Computed values

[r2SCAN meta-GGA] ScAlN2 (space group P4/mmm), -2.4% biaxial strain in the (001) plane: elastic strain energy = 18.82 meV per atom, mean biaxial stress (tension positive) = -12.99 GPa
[DFT-LDA] 2H-Au, under uniaxial strain of +1% in the [11-20] direction (remark: doubtful: the k-mesh, or the interpolation on it, may be too coarse): elastic strain energy = 0.700 meV per atom, stress along the uniaxial loading direction (positive for tension) = 1.369 GPa
[optB88-vdW] CdI2-type SiS2 (space group No. 164), under uniaxial strain of +1% in the [11-20] direction: elastic strain energy = 0.971 meV per atom, stress along the uniaxial loading direction (positive for tension) = 1.742 GPa
[r²SCAN+D3(BJ)] In4Se5S (space group No. 8), under uniaxial strain of -1.2% in the [010] direction: elastic strain energy = 1.033 meV per atom, stress along the uniaxial loading direction (positive for tension) = -1.100 GPa
[PET-OMat-S (machine-learned potential)] CoSn2 (space group I4/mcm), +1.2% uniaxial strain along [100]: elastic strain energy = 1.363 meV per atom, stress along the uniaxial loading direction (positive for tension) = 1.912 GPa
[BLYP] Pb2SnS3 (space group Immm), +1.5% biaxial strain in the (010) plane, other dimensions held: elastic strain energy = 4.507 meV per atom, mean biaxial stress (tension positive) = 1.678 GPa
[PET-MAD-S 1.6 (machine-learned potential)] MgPd5 (space group No. 65), +1.2% (001) biaxial strain: elastic strain energy = 1.362 meV per atom, mean biaxial stress (tension positive) = 1.104 GPa
[DFT-LDA] β-NaS (space group P63/mmc), +2% biaxial strain in the (0001) plane: elastic strain energy = 3.533 meV per atom, mean biaxial stress (tension positive) = 1.587 GPa